formula & space group & case & functional & average isomer shift relative to CaSnO3 or SnO2 [mm/s] \\
\hline
Sn3Pd4YLa2 & P-4m2 & 119Sn Mössbauer spectrum & DFT-r2SCAN & 1.67 \\
Ba2NiRhSn4 & Amm2 & 119Sn Mössbauer spectrum & DFT-r2SCAN & 1.97 \\
SnIr2Ta2Si & Pm & 119Sn Mössbauer spectrum & DFT-r2SCAN & 1.32 \\
RhAu2Sn4 & C2/m & 119Sn Mössbauer spectrum & DFT-r2SCAN & 2.17 \\
Bi2Sn4P & R-3m & 119Sn Mössbauer spectrum & r²SCAN+rVV10 & 2.73 \\
Bi8Sn3 & P-1 & 119Sn Mössbauer spectrum & r²SCAN+rVV10 & 2.71 \\
Sn7Ni2Ba3 & Cmmm & 119Sn Mössbauer spectrum & DFT-r2SCAN & 2.26 \\
Sn2Rh2Ba & P4/nmm & 119Sn Mössbauer spectrum & DFT-r2SCAN & 1.84 \\
Sn2IrCoTa2 & Pm & 119Sn Mössbauer spectrum & DFT-r2SCAN & 1.34 \\
Sn3Pt2Sr2 & C2/m & 119Sn Mössbauer spectrum & DFT-r2SCAN & 1.95 \\
Sn3Ba7O2 & Cmmm & 119Sn Mössbauer spectrum & DFT-r2SCAN & 2.01 \\
Sn6Fe6Sc & P6/mmm & 119Sn Mössbauer spectrum & DFT-r2SCAN & 1.76 \\
Sn5GaAu4 & Immm & 119Sn Mössbauer spectrum & DFT-r2SCAN & 2.43 \\
Sn2ZnTb & P4/nmm & 119Sn Mössbauer spectrum & DFT-r2SCAN & 2.12 \\
Sn2NpMnS5 & Cmc21 & 119Sn Mössbauer spectrum & r²SCAN+rVV10 & 3.55 \\
Sn3Ca5Br & C2/m & 119Sn Mössbauer spectrum & DFT-r2SCAN & 1.90 \\